Calculations on neutral Cu on the Co site (next to 4 Co, 4 Cu and 4 Ni) in CuNiCo (P4mm) (supercell size: 54 atoms) with r2SCAN yield an average outward displacement of the defect's nearest neighbors of 0.016 Å and a largest displacement of a host atom of 0.052 Å. With r2SCAN-L, we obtain for Cd at the Ta position in MoTaN (P4/nmm) (site fraction 1/8) a D(E) averaged from about 0.4 eV below to about 0.4 eV above E$_F$ of 0.281 states/eV per atom. Calculations on a (100) slab of Al$_2$InAsSb$_2$ (Imm2) (10.8 Å thin film) with HISS+SOC yield a computed lowest direct band-gap energy E$_{dir}$ of 1.726 eV. With r2SCAN+SOC, we obtain for ordered Sc$_2$Te$_{0.25}$Se$_{0.75}$ (Amm2) (remark: doubtful: it includes the strain energy of another functional's geometry) a ΔH$_f$ of -1.02 eV/atom. Calculations on the (100) surface of FeCoZn (I4mm) (11.4 Å film) with HISS (remark: doubtful: the cells may be in different spin or electronic states, so their differences needn't come from the stated change) yield a maximum local spin moment of 3.357 Bohr magnetons. Calculations on a neutral Ni vacancy (site 1 of 3) in IrCo2Ni3Si6 (Pmm2) (48-atom cell) with PBEsol yield a D(E) averaged from about 0.4 eV below to about 0.4 eV above E$_F$ of 0.369 states/eV per atom, a spin polarization around the Fermi energy of -14.80 %, a net spin magnetisation per cell of 2.877 Bohr magnetons and a maximum local spin moment of 0.389 Bohr magnetons. Calculations on the (110) surface of Fr2KAlCl6 (Fm-3m) (15.0 Å film) with r2SCAN yield a mean nearest-neighbor separation of 2.660 Å, a slab thickness between the outermost nuclei of 14.37 Å and a minimum nearest-neighbour distance of 2.248 Å. With AM05, we obtain for Ni$_5$AuSe$_8$ (F-43m) a D(E) averaged from about 0.4 eV below to about 0.4 eV above E$_F$ of 0.641 states/eV per atom. With r2SCAN+SOC, we obtain for a (001) slab of La$_3$GeS$_2$ (Immm) (6.3 Å thin film) a surface energy σ of 0.93 J m-2. With rMS-RPBEl, we obtain for Cl at the N position (site 1 of 3) in ZrHfCN (P3m1) (site fraction 1/9) (remark: doubtful: it includes the strain energy of another functional's geometry) a substitution energy of 3.79 eV. With PBEsol, we obtain for Mo at the Al position in AlTi$_3$C (R-3m) (site fraction 1/7) a substitution energy of 1.77 eV. Calculations on Na2CdGeO4 (I-4) with PBEsol yield a ΔH$_f$ of -1.62 eV/atom. With r2SCAN, we obtain for Pt at the Pd position (site 1 of 3) in Sn$_2$CuNiPd$_4$ (Pmmm) (12.5% Pt-doped) a D(E) averaged from about 0.4 eV below to about 0.4 eV above E$_F$ of 0.373 states/eV per atom. With PBEsol, we obtain for a (11-20) slab of CoSnMgF$_6$ (P312) (10.6 Å thin film) a VBM depth below vacuum of 5.14 eV. With r2SCAN+SOC, we obtain for LaSrSi$_3$ (Cmcm) a D(E) averaged from about 0.4 eV below to about 0.4 eV above E$_F$ of 0.513 states/eV per atom. Calculations on Bi at the Nb position in Pt$_2$Nb (Immm) (site fraction 1/9) with PET-MAD-S 1.6 (machine-learned potential) yield a substitution energy of 2.56 eV. With LDA, we obtain for NiCu$_3$Te$_2$Se$_2$ (Cmm2) (remark: doubtful: it includes the strain energy of another functional's geometry) an energy relative to the composition-weighted average of Cu$_3$NiTe$_4$ and Cu$_3$NiSe$_4$ in their P-43m forms of -10.84 meV per atom. With PBEsol+DMFT, we obtain for a (110) slab of Fe$_3$MnHf$_4$ (P4/mmm) (6.6 Å thin film) a maximum dynamically screened moment of a d shell in the paramagnetic state of 2.620 Bohr magnetons and a highest instantaneous on-site magnetic moment of the d electrons of 3.002 Bohr magnetons. Calculations on Cd at the Zn position in Zn$_2$Cu$_9$Ge (P4/mmm) (site fraction 1/8) with r2SCAN yield a lattice parameter a of 3.676 Å, a c-axis length of 10.83 Å, a doped-site bond distance d$_{avg}$, averaged over the 12 nearest neighbours of 2.649 Å and a volumetric strain based on volume per atom of 1.143 %. With r2SCAN, we obtain for ZrTe (P-6m2) a D(E) averaged from about 0.4 eV below to about 0.4 eV above E$_F$ of 0.233 states/eV per atom, a shear modulus (VRH average) of 59.34 GPa, a Hill Young's modulus E$_H$ of 148.6 GPa, a C$_{11}$ of 138.1 GPa, a C$_{12}$ of 61.68 GPa and a C$_{13}$ of 80.41 GPa. Calculations on a (11-20) slab of NaIBr$_2$ (P6$_3$/mmc) (9.2 Å thin film) with r2SCAN+D3(BJ) yield a surface energy σ of 0.18 J m-2. Calculations on a (010) slab of W$_2$K$_2$O$_7$ (P2$_1$/c) (13.7 Å thin film) with PBEsol yield a VBM depth below vacuum of 5.63 eV. Calculations on a (11-20) slab of Cu$_5$Co$_3$ (R-3m) (4.9 Å thin film) with r2SCAN yield a magnetization M of 0.75 μB/atom. With BEEF-vdW, we obtain for rhombohedral FeBiO$_3$ (R3c) a maximum local spin moment of 3.706 Bohr magnetons. When it is measured, the ordered moment is 3.8 μB (for Fe, approximate).